Computed values

Within N12-SX, TaTiMoAl8Ni (P3m1) (remark: doubtful: it includes the strain energy of another functional's geometry) is found to have an energy of mixing from Ta2MoAl8Ni and Ti2MoAl8Ni in the P3m1 structure of -7.009 meV/atom.